DD-PBE0 on r2SCAN+rVV10 geometries run on anatase TiO2 supercell of 8 formula units with 2 Ti replaced by Al and 1 O vacancy, lowest arrangement found, (101) film at 0% biaxial strain, space group P-1 (remark: not checked against measurements; the anatase cell is partly reconstructed; for one orientation of the dopants) finished: calculated band-gap energy = 4.48 eV
HSE06 on r2SCAN+rVV10 geometries run on polar orthorhombic Hf0.5Zr0.5O2 (space group 29) with cation-site Be at 3.12% and compensating O vacancies on 1.56% of the O sublattice, (001) layer biaxially strained by +2%, one Zr16Hf15BeO63 quasirandom cell, no configurational averaging (remark: not checked against measurements) finished: calculated band-gap energy (counting any defect levels) = 5.35 eV
HSE06 on r2SCAN+rVV10 geometries run on polar orthorhombic (Pca21) ZrO2 with Ge on 6.25% of the cation sites, (001) film at -3% biaxial strain, one quasi-random Zr30Ge2O64 cell (remark: not checked against measurements) finished: calculated band-gap energy (counting any defect levels) = 5.34 eV
HSE06 on r2SCAN+rVV10 geometries run on polar orthorhombic (Pca21) HfO2 with La on 12.5% of the cation sites and compensating vacancies on 3.12% of the O sites, stress-free, one quasi-random Hf28La4O62 cell, lowest unconstrained path found for polarization reversal in 32 formula units finished: calculated band-gap energy (at the transition state) = 4.99 eV
HSE06 on r2SCAN+rVV10 geometries run on Ga,F-codoped polar orthorhombic ZrO2 (Pca2₁) with Ga on 3.12% of cation sites and F on 1.56% of anion sites, zero pressure, single Zr31GaO63F SQS realization, uniform (no nucleation or domain walls) switching through the tetragonal phase finished: calculated band-gap energy (at the transition state) = 5.75 eV
HSE06 on r2SCAN+rVV10 geometries run on lutetium-doped wurtzite AlN (8.33% of cation sites), (0001) film with ε_xx = ε_yy = +1% in the film plane, one Al44Lu4N48 SQS supercell, all dipoles reversed together via the layered hexagonal structure finished: calculated band-gap energy (at the transition state) = 4.07 eV
LDA run on Pca2_1 ZrO2:Ge with 6.25% Ge on the cation sublattice and 3.12% uncompensated O vacancies on the O sublattice, zero external stress, random alloy modelled by one Zr30Ge2O62 SQS (remark: not checked against measurements) finished: calculated band-gap energy (counting any defect levels) = 2.33 eV
HSE06 on r2SCAN+rVV10 geometries run on Lu/Ta co-doped tetragonal Hf0.5Zr0.5O2 (P42/nmc) with 3.12% Lu and 3.12% Ta on the cation sites, zero external stress, random alloy modelled by one Hf15Zr15LuTaO64 SQS (remark: not checked against measurements) finished: calculated band-gap energy (counting any defect levels) = 5.56 eV
HSE06 on r2SCAN+rVV10 geometries run on nonpolar Pbcn phase of HfO2 with 3.12% cation-site Nb and 1.56% anion-site N substitution, zero external stress, random alloy modelled by one Hf31NbO63N SQS (remark: not checked against measurements) finished: calculated band-gap energy (counting any defect levels) = 4.90 eV
HSE06 on r2SCAN+rVV10 geometries run on wurtzite Ga0.75Sc0.25N with Lu on 12.5% of the cation sites, stress-free, one quasi-random Ga30Sc12Lu6N48 cell, uniform polarization reversal through the layered hexagonal structure finished: calculated band-gap energy (at the transition state) = 2.58 eV
HSE run on Al/V co-doped tetragonal ZrO2 (P42/nmc) with 6.25% Al and 6.25% V on the cation sites, zero external stress, random alloy modelled by one Zr28Al2V2O64 SQS (remark: not checked against measurements; the tetragonal cell is distorted, and is tetragonal only on average) finished: calculated band-gap energy (counting any defect levels) = 4.23 eV
HSE06 on r2SCAN+rVV10 geometries run on polar orthorhombic (Pca21) ZrO2, (001) film, -3% biaxial strain, homogeneous switching with exchange of the polar and spacer layers finished: calculated band-gap energy (at the transition state) = 5.77 eV